Computed values

rocksaline MgMoN₂ (0001) grown on tetragonal Sr₄As₂O (001) | r2SCAN+rVV10 with HSE06 band edges | VBO (MgMoN₂ relative to Sr₄As₂O): 1.68 eV | CBO (MgMoN₂ relative to Sr₄As₂O): 1.21 eV
cubic Bi₄Si₃O₁₂ (110) grown on cubic ZrO₂ (110) | r2SCAN+rVV10 with HSE06 band edges | VBO (Bi₄Si₃O₁₂ relative to ZrO₂): 0.613 eV | CBO (Bi₄Si₃O₁₂ relative to ZrO₂): 0.453 eV
rock-salt KH (100) grown on cubic PbTiO₃ (100) | r2SCAN+rVV10 with HSE06 band edges | VBO (KH relative to PbTiO₃): -0.315 eV | CBO (KH relative to PbTiO₃): 1.48 eV
Fm-3m MnO(100) on F-43m CuI(100) | r2SCAN+rVV10 with HSE06 band edges | VBO (MnO relative to CuI): -0.554 eV | CBO (MnO relative to CuI): -0.100 eV
rock-salt LiF (100) grown on tetragonal LaCuOS (001) | r2SCAN+rVV10 with HSE06 band edges | VBO (LiF relative to LaCuOS): -5.34 eV | CBO (LiF relative to LaCuOS): 3.65 eV
hexagonal K₃P (0001) grown on rhombohedral Al₂O₃ (0001) | r2SCAN+rVV10 with HSE06 band edges | VBO (K₃P relative to Al₂O₃): 3.87 eV | CBO (K₃P relative to Al₂O₃): -3.45 eV
orthorhombic GeAsSe (001) grown on scheelite CaWO₄ (001) | r2SCAN+rVV10 with HSE06 band edges | VBO (GeAsSe relative to CaWO₄): 2.22 eV | CBO (GeAsSe relative to CaWO₄): -1.08 eV
P-1 Bi4O7(010) on Pmn21 Ag3PSe4(010) | r2SCAN+rVV10 with HSE06 band edges | VBO (Bi₄O₇ relative to Ag₃PSe₄): -0.875 eV | CBO (Bi₄O₇ relative to Ag₃PSe₄): -0.112 eV
rock-salt NiO (100) grown on cubic BaSnO₃ (100) | r2SCAN+rVV10 with HSE06 band edges | VBO (NiO relative to BaSnO₃): 1.33 eV | CBO (NiO relative to BaSnO₃): 3.37 eV
InSe (0001) [P6₃/mmc] grown on cubic Tl₂PtCl₆ (111) | r2SCAN+rVV10 with HSE06 band edges | VBO (InSe relative to Tl₂PtCl₆): 1.65 eV | CBO (InSe relative to Tl₂PtCl₆): 0.213 eV
C2/c Ta2O5(100) on P63/mmc WSe2(0001) | r2SCAN+rVV10 with HSE06 band edges | VBO (Ta₂O₅ relative to WSe₂): -3.30 eV | CBO (Ta₂O₅ relative to WSe₂): -0.0276 eV
scheelite-type SrZnF₄ (112) grown on cubic Si (111), lattice match 2 | r2SCAN+rVV10 with HSE06 band edges | VBO (SrZnF₄ relative to Si): -5.47 eV | CBO (SrZnF₄ relative to Si): 1.07 eV
cubic BaTe (100) grown on orthorhombic LaYO₃ (100) | r2SCAN+rVV10 with HSE06 band edges | VBO (BaTe relative to LaYO₃): 1.82 eV | CBO (BaTe relative to LaYO₃): -2.50 eV
Fm-3m Mg2Sn(111) on P3221 SiO2(10-10), fit 2 | r2SCAN+rVV10 with HSE06 band edges | VBO (Mg₂Sn relative to SiO₂): 5.39 eV
tetragonal BaMoO₄ (001) grown on cubic GaAs (100) | r2SCAN+rVV10 with HSE06 band edges | VBO (BaMoO₄ relative to GaAs): -4.63 eV | CBO (BaMoO₄ relative to GaAs): -0.411 eV
cubic NaBr (100) grown on cubic CsF (100) | r2SCAN+rVV10 with HSE06 band edges | VBO (NaBr relative to CsF): 2.17 eV | CBO (NaBr relative to CsF): 0.160 eV